DFT results

When Ni(CO)4(ads) → Ni(CO)3(ads) + CO(ads) on NiSi2(111) (Si termination, I precoverage 5.2 nm⁻²) (lateral cell area: 1.15 nm²) is calculated with harmonic transition-state theory on r²SCAN+rVV10//rev-vdW-DF2 (remark: the same calculation in rev-vdW-DF2 missed its lab check on clean surfaces' barriers; only an estimate, as no saddle converged; may be too fast, as any rise to the separated fragments isn't counted), the log10 of the forward rate coefficient in s⁻¹ at 200 °C is 3.4, the log10 of the forward rate coefficient in s⁻¹ at 300 °C is 4.5, the log10 of the forward rate coefficient in s⁻¹ at 400 °C is 5.3 and the log10 of the unblocked reaction probability per gas-surface encounter at 300 °C (no blocking by the layer) is -8.2.
When CoCl2* → CoCl* + Cl* over Si-terminated CoSi2(111) in the presence of 5.4 CH3 per nm² (lateral cell area: 1.12 nm²) is calculated with harmonic transition-state theory on RPBE//rev-vdW-DF2 (remark: the surface itself rearranges; the layer rearranges into a lower form than its reference; the saddle has no imaginary mode on a rigid slab), the log10 of the forward rate coefficient in s⁻¹ at 200 °C is 5.8, the log10 of the forward rate coefficient in s⁻¹ at 300 °C is 7.0, the log10 of the forward rate coefficient in s⁻¹ at 400 °C is 7.8 and the lg(k_rev/s⁻¹) at 300 °C, site-normalised, unit coverages is 3.3.
We ran harmonic transition-state theory on optB88-vdW//rev-vdW-DF2 on the reaction MoO2F2* + Si* → MoO2F* + SiF* on Mo(110) precovered with 10.7 Si per nm² (lateral cell area: 1.12 nm²) (remark: the same calculation in rev-vdW-DF2 missed its lab check on clean surfaces' barriers; the surface itself rearranges; an adsorbed state may be short-lived; may be too fast, as any rise to the separated fragments isn't counted) and found that its log10 of the forward rate coefficient in s⁻¹ per surface site at 200 °C, for unit coverages of the reactants is 7.3, its log10 of the forward rate coefficient in s⁻¹ per surface site at 300 °C, for unit coverages of the reactants is 8.2 and its log10 of the forward rate coefficient in s⁻¹ per surface site at 400 °C, for unit coverages of the reactants is 8.9.
When the reaction H2* → 2 H* on Si-terminated tetragonal WSi2(112) precovered with 14.5 Si per nm² (lateral cell area: 1.24 nm²) is calculated with harmonic transition-state theory on optB88-vdW//rev-vdW-DF2 (remark: the same calculation in rev-vdW-DF2 missed its lab check on clean surfaces' barriers; the surface itself rearranges; the layer rearranges into a lower form than its reference; an adsorbed state may be short-lived; the search may have missed a lower arrangement of the layer), the log10 of the forward rate coefficient in s⁻¹ at 200 °C is 4.1, the log10 of the forward rate coefficient in s⁻¹ at 300 °C is 4.9 and the log10 of the forward rate coefficient in s⁻¹ at 400 °C is 5.5.
When the reaction Ru(dmbd)(CO)3* → Ru(CH3C(CH2)C(CH2)CH2)(CO)3* + H* on Al-terminated RuAl(100) precovered with 1.2 dmbd per nm² (1.61 nm² cell, dmbd: 2,3-dimethylbutadiene) is calculated with harmonic transition-state theory on rev-vdW-DF2 (remark: this method missed its lab check on clean surfaces' barriers; the barrier may be far too high, as the path may not begin at the reactant's lowest pose; may be too fast, as any rise to the separated fragments isn't counted), the log10 of the forward rate coefficient in s⁻¹ at 200 °C is -2.5, the log10 of the forward rate coefficient in s⁻¹ at 300 °C is 0.1 and the log10 of the forward rate coefficient in s⁻¹ at 400 °C is 1.9.
When H atom transfer from adsorbed CH2CH to the Al-terminated NiAl(100) surface, leaving C2H2* is calculated with harmonic transition-state theory on optB88-vdW//rev-vdW-DF2 (remark: the same calculation in rev-vdW-DF2 missed its lab check on barriers), the log10 of the forward rate coefficient in s⁻¹ at 200 °C is 8.4, the log10 of the forward rate coefficient in s⁻¹ at 300 °C is 9.2, the log10 of the forward rate coefficient in s⁻¹ at 400 °C is 9.8 and the lg(k_rev/s⁻¹) at 300 °C, site-normalised, unit coverages is 4.9.
When the reaction Ti(N(CH3)2)Cp(NH)* + H* → TiCp(NH)* + HN(CH3)2* on N/Ti-terminated TiN(100) is calculated with harmonic transition-state theory on RPBE//rev-vdW-DF2 (remark: the saddle is only one stage's, and another may be higher; DFT didn't follow the whole path), the log10 of the forward rate coefficient in s⁻¹ per surface site at 200 °C, for unit coverages of the reactants is -2.7, the log10 of the forward rate coefficient in s⁻¹ per surface site at 300 °C, for unit coverages of the reactants is 0.0, the log10 of the forward rate coefficient in s⁻¹ per surface site at 400 °C, for unit coverages of the reactants is 2.0 and the lg(k_rev/s⁻¹) at 300 °C, site-normalised, unit coverages is 2.1.
When the reaction Zr(CH3O)(MeCp)2* → Zr(CH3O)(MeCp)* + (MeCp)* on Al-terminated D023-ZrAl3(110) is calculated with harmonic transition-state theory on r²SCAN+rVV10//rev-vdW-DF2 (remark: the same calculation in rev-vdW-DF2 missed its lab check on barriers; the barrier may be far too high, as the path may not begin at the reactant's lowest pose; no saddle was found on the path), the log10 of the forward rate coefficient in s⁻¹ at 200 °C is 8.2, the log10 of the forward rate coefficient in s⁻¹ at 300 °C is 9.3, the log10 of the forward rate coefficient in s⁻¹ at 400 °C is 10.1 and the lg(k_rev/s⁻¹) at 300 °C, site-normalised, unit coverages is 5.5.
We ran harmonic transition-state theory on rev-vdW-DF2 on Ir(CH2CHCH2)(CO)3* → Ir(CH2CCH2)(CO)3* + H* on Ir(211) precovered with 5.5 H/nm² (lateral cell area: 1.82 nm²) (remark: this method missed its lab check on clean surfaces' barriers; an adsorbed state may be short-lived; it may split as it lands; may be too fast, as any rise to the separated fragments isn't counted) and found that its log10 of the forward rate coefficient in s⁻¹ at 200 °C is 10.2, its log10 of the forward rate coefficient in s⁻¹ at 300 °C is 10.6 and its log10 of the forward rate coefficient in s⁻¹ at 400 °C is 10.8.
When the reaction SiH3CH3* → CH3* + SiH3* on Si-terminated C54-TiSi2(111) precovered with 3.7 N(CH3)2 per nm² (1.36 nm² cell) is calculated with harmonic transition-state theory on optB88-vdW//rev-vdW-DF2 (remark: the same calculation in rev-vdW-DF2 missed its lab check on clean surfaces' barriers; the layer rearranges into a higher form than its reference, and a lower one may exist), the log10 of the forward rate coefficient in s⁻¹ at 200 °C is -10.4, the log10 of the forward rate coefficient in s⁻¹ at 300 °C is -6.8, the log10 of the forward rate coefficient in s⁻¹ at 400 °C is -4.3, the lg(k_rev/s⁻¹) at 300 °C, site-normalised, unit coverages is -0.7 and the log10 of the unblocked reaction probability per gas-surface encounter at 300 °C (no blocking by the layer) is -18.5.
When the decomposition of surface-bound CH2OH to surface-bound HCHO and H on Si-terminated ZrSi2(021) (c < a < b) is calculated with harmonic transition-state theory on optB88-vdW//rev-vdW-DF2 (remark: the same calculation in rev-vdW-DF2 missed its lab check on barriers), the log10 of the forward rate coefficient in s⁻¹ at 200 °C is 6.7, the log10 of the forward rate coefficient in s⁻¹ at 300 °C is 7.8, the log10 of the forward rate coefficient in s⁻¹ at 400 °C is 8.6 and the lg(k_rev/s⁻¹) at 300 °C, site-normalised, unit coverages is 2.8.
When the reaction Co(CH3CH(CH2)NC(CH3)NCH(CH3)CH3)* → Co* + CH3CH(CH2)NC(CH3)NCH(CH3)CH3* on Co/Si-terminated CoSi(100) precovered with 15.4 Si per nm² (1.56 nm² cell) is calculated with harmonic transition-state theory on optB88-vdW//rev-vdW-DF2 (remark: the same calculation in rev-vdW-DF2 missed its lab check on clean surfaces' barriers; the surface itself rearranges; the layer rearranges into a higher form than its reference, and a lower one may exist; the layer is metastable), the log10 of the forward rate coefficient in s⁻¹ at 200 °C is 0.4, the log10 of the forward rate coefficient in s⁻¹ at 300 °C is 2.6 and the log10 of the forward rate coefficient in s⁻¹ at 400 °C is 4.1.
When the reaction Rh(CH2CHCH2)(CO)2* → Rh(CH2CHCH2)(CO)* + CO* on Rh(111) precovered with 9.9 H per nm² (1.01 nm² cell) is calculated with harmonic transition-state theory on rev-vdW-DF2 (remark: this method missed its lab check on clean surfaces' barriers; may be too fast, as any rise to the separated fragments isn't counted), the log10 of the forward rate coefficient in s⁻¹ at 200 °C is 10.7, the log10 of the forward rate coefficient in s⁻¹ at 300 °C is 11.0, the log10 of the forward rate coefficient in s⁻¹ at 400 °C is 11.3 and the log10 of the unblocked reaction probability per gas-surface encounter at 300 °C (no blocking by the layer) is 0.0.
We ran harmonic transition-state theory on optB88-vdW//rev-vdW-DF2 on the surface reaction SiIOH_ads → SiOH_ads + I_ads on tetragonal MoSi2(110) terminated by both Mo and Si atoms (remark: the same calculation in rev-vdW-DF2 missed its lab check on barriers; the saddle has no imaginary mode on a rigid slab) and found that its log10 of the forward rate coefficient in s⁻¹ at 200 °C is 12.4, its log10 of the forward rate coefficient in s⁻¹ at 300 °C is 12.4, its log10 of the forward rate coefficient in s⁻¹ at 400 °C is 12.4 and its lg(k_rev/s⁻¹) at 300 °C, site-normalised, unit coverages is 10.7.
We ran harmonic transition-state theory on rev-vdW-DF2 on the reaction Al(hfac)Cl2* → Al(hfac)Cl* + Cl* on Al/Cu-terminated θ-CuAl2(101) (hfac: hexafluoroacetylacetonate) (remark: this method missed its lab check on barriers; the surface itself rearranges; an earlier saddle may be higher) and found that its log10 of the forward rate coefficient in s⁻¹ at 200 °C is 10.0, its log10 of the forward rate coefficient in s⁻¹ at 300 °C is 10.5 and its log10 of the forward rate coefficient in s⁻¹ at 400 °C is 10.8.
When the splitting of SiH2CH2CHCH2* into CH2CHCH2* and SiH2* on the (010) face of NiSi terminated by nickel and silicon (b the shortest axis, c the longest) is calculated with harmonic transition-state theory on r²SCAN+rVV10//rev-vdW-DF2 (remark: the same calculation in rev-vdW-DF2 missed its lab check on barriers), the log10 of the forward rate coefficient in s⁻¹ at 200 °C is 2.8, the log10 of the forward rate coefficient in s⁻¹ at 300 °C is 4.6, the log10 of the forward rate coefficient in s⁻¹ at 400 °C is 5.9 and the lg(k_rev/s⁻¹) at 300 °C, site-normalised, unit coverages is 2.2.
We ran harmonic transition-state theory on rev-vdW-DF2 on the reaction Ru(EtCp)2* + O* → Ru(EtCp)* + cyclo[C(CH2CH3)(O)CHCHCHCH]* on Ru(0001) precovered with 7.5 O per nm² (lateral cell area: 1.59 nm²) (remark: this method missed its lab check on clean surfaces' barriers; the path may rise further; only an estimate, as no saddle converged; may be too fast, as any rise to the separated fragments isn't counted) and found that its log10 of the forward rate coefficient in s⁻¹ per surface site at 200 °C, for unit coverages of the reactants is -2.1, its log10 of the forward rate coefficient in s⁻¹ per surface site at 300 °C, for unit coverages of the reactants is 0.5 and its log10 of the forward rate coefficient in s⁻¹ per surface site at 400 °C, for unit coverages of the reactants is 2.3.
When Ni(C2H5)Cl(a) + H(a) → NiCl(a) + C2H6(a) on Ni2Al3(10-11) (Al-terminated) is calculated with harmonic transition-state theory on r²SCAN+rVV10//rev-vdW-DF2 (remark: the same calculation in rev-vdW-DF2 missed its lab check on barriers; the saddle is only one stage's, and another may be higher; DFT didn't follow the whole path), the log10 of the forward rate coefficient in s⁻¹ per surface site at 200 °C, for unit coverages of the reactants is 2.4, the log10 of the forward rate coefficient in s⁻¹ per surface site at 300 °C, for unit coverages of the reactants is 4.3, the log10 of the forward rate coefficient in s⁻¹ per surface site at 400 °C, for unit coverages of the reactants is 5.6 and the lg(k_rev/s⁻¹) at 300 °C, site-normalised, unit coverages is 5.5.
We ran harmonic transition-state theory on optB88-vdW//rev-vdW-DF2 on the reaction Si2Cl6* → 2 SiCl3* on Si-terminated IrSi(011) (axes b < a < c) precovered with 3.8 PF3 per nm² (lateral cell area: 1.57 nm²) (remark: the same calculation in rev-vdW-DF2 missed its lab check on clean surfaces' barriers; only an estimate, as no saddle converged; may be too fast, as any rise to the separated fragments isn't counted) and found that its log10 of the forward rate coefficient in s⁻¹ at 200 °C is -11.5, its log10 of the forward rate coefficient in s⁻¹ at 300 °C is -7.5, its log10 of the forward rate coefficient in s⁻¹ at 400 °C is -4.6 and its log10 of the unblocked reaction probability per gas-surface encounter at 300 °C (no blocking by the layer) is -18.2.
When the reaction Sc(acac)3* → Sc(CH3C(O)CHC(CH2)O)(acac)2* + H* on Al/Sc-terminated Al3Sc(111) precovered with 15.3 Al per nm² (2.03 nm² cell, acac: acetylacetonate) is calculated with harmonic transition-state theory on RPBE//rev-vdW-DF2 (remark: the surface itself rearranges; an adsorbed state may be short-lived; the layer rearranges into a higher form than its reference, and a lower one may exist; may be too fast, as any rise to the separated fragments isn't counted; the reactant is unbound in this method, so this means little), the log10 of the forward rate coefficient in s⁻¹ at 200 °C is -0.7, the log10 of the forward rate coefficient in s⁻¹ at 300 °C is 1.7 and the log10 of the forward rate coefficient in s⁻¹ at 400 °C is 3.4.
We ran harmonic transition-state theory on rev-vdW-DF2 on SiH2Cl2* → SiHCl2* + H* on Si-terminated PtSi(011) (b < a < c) with 6.3 Cl nm⁻² preadsorbed (lateral cell area: 1.58 nm²) (remark: this method missed its lab check on clean surfaces' barriers; the surface itself rearranges) and found that its log10 of the forward rate coefficient in s⁻¹ at 200 °C is 1.6, its log10 of the forward rate coefficient in s⁻¹ at 300 °C is 3.3, its log10 of the forward rate coefficient in s⁻¹ at 400 °C is 4.4, its lg(k_rev/s⁻¹) at 300 °C, site-normalised, unit coverages is 5.5 and its log10 of the unblocked reaction probability per gas-surface encounter at 300 °C (no blocking by the layer) is -10.7.
We ran harmonic transition-state theory on rev-vdW-DF2 on the reaction Hf(N(CH3)2)2CpN* → Hf(N(CH3)2)2(Cp)* + N* on Hf/N-terminated HfN(100) (remark: this method missed its lab check on barriers; only an estimate, as no saddle converged) and found that its log10 of the forward rate coefficient in s⁻¹ at 200 °C is -11.1, its log10 of the forward rate coefficient in s⁻¹ at 300 °C is -6.9 and its log10 of the forward rate coefficient in s⁻¹ at 400 °C is -4.0.
We ran harmonic transition-state theory on optB88-vdW//rev-vdW-DF2 on the reaction CH4* → CH3* + H* on Ru/Si-terminated CsCl-type RuSi(110) precovered with 8.2 CH3 per nm² (lateral cell area: 0.97 nm²) (remark: the same calculation in rev-vdW-DF2 missed its lab check on clean surfaces' barriers; the surface itself rearranges; the barrier may be too high, as the path starts above the reactants' lowest state; the layer rearranges into a higher form than its reference, and a lower one may exist) and found that its log10 of the forward rate coefficient in s⁻¹ at 200 °C is -10.8, its log10 of the forward rate coefficient in s⁻¹ at 300 °C is -7.2 and its log10 of the forward rate coefficient in s⁻¹ at 400 °C is -4.7.
We ran harmonic transition-state theory on r²SCAN+rVV10//rev-vdW-DF2 on the reaction Mo(N(CH3)2)4(NH2)* + H* → Mo(N(CH3)2)3(NH2)* + HN(CH3)2* on Mo/N-terminated β-Mo2N(001) (remark: the same calculation in rev-vdW-DF2 missed its lab check on barriers; may include the slab's own magnetism) and found that its log10 of the forward rate coefficient in s⁻¹ per surface site at 200 °C, for unit coverages of the reactants is 0.0, its log10 of the forward rate coefficient in s⁻¹ per surface site at 300 °C, for unit coverages of the reactants is 2.3, its log10 of the forward rate coefficient in s⁻¹ per surface site at 400 °C, for unit coverages of the reactants is 3.9 and its lg(k_rev/s⁻¹) at 300 °C, site-normalised, unit coverages is -1.7.
When the reaction Si3H8* → SiH3SiHSiH3* + H* on Si-terminated MnP-type RhSi(011) (axes b < a < c) precovered with 12.6 Si per nm² (1.58 nm² cell) is calculated with harmonic transition-state theory on rev-vdW-DF2 (remark: this method missed its lab check on clean surfaces' barriers; the search may have missed a lower arrangement of the layer), the log10 of the forward rate coefficient in s⁻¹ at 200 °C is 9.9, the log10 of the forward rate coefficient in s⁻¹ at 300 °C is 10.2, the log10 of the forward rate coefficient in s⁻¹ at 400 °C is 10.5, the lg(k_rev/s⁻¹) at 300 °C, site-normalised, unit coverages is 3.7 and the log10 of the reaction probability per gas-surface collision at 300 °C is -1.4.
When loss of CH3 from adsorbed AlH(CH3)2, giving AlH(CH3)* and CH3*, on Al-terminated Al3Ta(110) already carrying 3.6 N(CH3)2 per nm² (lateral cell area: 1.4 nm²) is calculated with harmonic transition-state theory on rev-vdW-DF2 (remark: this method missed its lab check on clean surfaces' barriers; the layer rearranges into a higher form than its reference, and a lower one may exist; only an estimate, as no saddle converged), the log10 of the forward rate coefficient in s⁻¹ at 200 °C is 11.0, the log10 of the forward rate coefficient in s⁻¹ at 300 °C is 11.4 and the log10 of the forward rate coefficient in s⁻¹ at 400 °C is 11.6.
When the dissociation of adsorbed AlH(CH3)2 into adsorbed AlH(CH3) and CH3 on mixed Al/Ir-terminated IrAl(110) precovered with 3.9 aluminum atoms per nm² (lateral cell area: 1.02 nm²) is calculated with harmonic transition-state theory on r²SCAN+rVV10//rev-vdW-DF2 (remark: the same calculation in rev-vdW-DF2 missed its lab check on clean surfaces' barriers; it may split as it lands; the saddle is mainly another motion than the bond's breaking), the log10 of the forward rate coefficient in s⁻¹ at 200 °C is 6.6, the log10 of the forward rate coefficient in s⁻¹ at 300 °C is 7.6 and the log10 of the forward rate coefficient in s⁻¹ at 400 °C is 8.3.
We ran harmonic transition-state theory on rev-vdW-DF2 on CH3CHCH2* → CH2CHCH2* + H* on the Ni-terminated δ-Ni2Si(100) surface (b < a < c setting) with 13.4 Si/nm² preadsorbed (lateral cell area: 1.05 nm²) (remark: this method missed its lab check on clean surfaces' barriers; the surface itself rearranges; the barrier may be too high, as the path starts above the reactants' lowest state) and found that its log10 of the forward rate coefficient in s⁻¹ at 200 °C is -0.1, its log10 of the forward rate coefficient in s⁻¹ at 300 °C is 2.3, its log10 of the forward rate coefficient in s⁻¹ at 400 °C is 4.0 and its lg(k_rev/s⁻¹) at 300 °C, site-normalised, unit coverages is 1.7.
When the reaction CHCHCHCHCHO* → CHCHCHCHCO* + H* on Pt(111) is calculated with harmonic transition-state theory on rev-vdW-DF2 (remark: this method missed its lab check on barriers), the log10 of the forward rate coefficient in s⁻¹ at 200 °C is 9.1, the log10 of the forward rate coefficient in s⁻¹ at 300 °C is 9.7, the log10 of the forward rate coefficient in s⁻¹ at 400 °C is 10.2 and the lg(k_rev/s⁻¹) at 300 °C, site-normalised, unit coverages is 4.3.
When the surface reaction OH(a) → H(a) + O(a) over Si-terminated Mo3Si(110) precovered by Si at 17.7 per nm² (lateral cell area: 1.35 nm²) is calculated with harmonic transition-state theory on RPBE//rev-vdW-DF2 (remark: the search may have missed a lower arrangement of the layer; the barrier may be too low, as DFT didn't follow the whole path), the log10 of the forward rate coefficient in s⁻¹ at 200 °C is 4.4, the log10 of the forward rate coefficient in s⁻¹ at 300 °C is 5.8 and the log10 of the forward rate coefficient in s⁻¹ at 400 °C is 6.9.
When SiH4(a) + I(a) → SiH3(a) + HI(a) on Mo5Si3(110) (Si-terminated) is calculated with harmonic transition-state theory on r²SCAN+rVV10//rev-vdW-DF2 (remark: the same calculation in rev-vdW-DF2 missed its lab check on barriers; the barrier may be too low, as DFT didn't follow the whole path; a much lower path may exist), the log10 of the forward rate coefficient in s⁻¹ per surface site at 200 °C, for unit coverages of the reactants is -12.5, the log10 of the forward rate coefficient in s⁻¹ per surface site at 300 °C, for unit coverages of the reactants is -7.8, the log10 of the forward rate coefficient in s⁻¹ per surface site at 400 °C, for unit coverages of the reactants is -4.5 and the lg(k_rev/s⁻¹) at 300 °C, site-normalised, unit coverages is 3.7.